Calculated properties

* NbTi2InB [P4/mmm]: r2SCAN+SOC average volume per atom 16.4 Å³/atom
* tetragonal Ag4SbSn [P4/mmm, tetragonal]: HSE06 (remark: without LO-TO splitting) highest optical phonon frequency at Γ 145 cm⁻¹
* Ba2TiTaO6 [Fm-3m]: PBEsol ρ(300 K) 14.0 micro-ohm cm
* trigonal CaIO6Tl [P312, trigonal]: r2SCAN+D3(BJ)-ATM lowest zone-center optical phonon frequency (negative if imaginary) 45.85 cm⁻¹, ⟨ε_∞⟩ 3.684, isotropically averaged refractive index n(λ → ∞) 1.919
* trigonal CsF6RbTe [P3, trigonal], +1% isotropic strain within the (0001) plane: r2SCAN lowest zone-center optical phonon frequency (negative if imaginary) 40.14 cm⁻¹, ⟨ε_∞⟩ 2.346, isotropically averaged refractive index n(λ → ∞) 1.532, double refraction (n_e − n_o) -0.052
* kesterite Ag2S4SnZn, 4 GPa: PET-OMAD-S (machine-learned potential) average volume per atom 21.1 Å³/atom
* rhombohedral Br6GeLi2Sn [R3, rhombohedral]: MACE-MPA-0+D3(BJ) (machine-learned potential) G_Hill 8.36 GPa, aggregate Young's modulus Y (VRH) 22.00 GPa, c11 32.02 GPa, c12 17.78 GPa, c13 13.28 GPa, c33 27.94 GPa
* trigonal Sn2SrTe3 [P-3m1, trigonal]: rev-vdW-DF2 harmonic mean of the directional hole effective masses 0.191 mₑ
* monoclinic Ag3As11 [Cm, monoclinic], +2% biaxial strain in (001), no Poisson relaxation: PBEsol (remark: doubtful: a label or description may not fit the structure that was computed) mean in-plane stress σ_∥ (positive = tensile) 1.809 GPa
* tetragonal AuCuHgS4Sn [I-4, tetragonal]: HISS+SOC average volume per atom 22.4 Å³/atom
* rhombohedral InNaTe2 [R-3m, rhombohedral]: PBEsol lowest zone-center optical phonon frequency (negative if imaginary) 58.79 cm⁻¹
* trigonal SSe5Ti2Zr [P3m1, trigonal]: r2SCAN+D3(BJ) D(E) averaged from about 0.2 eV below to about 0.2 eV above E_F 0.151 states/eV per atom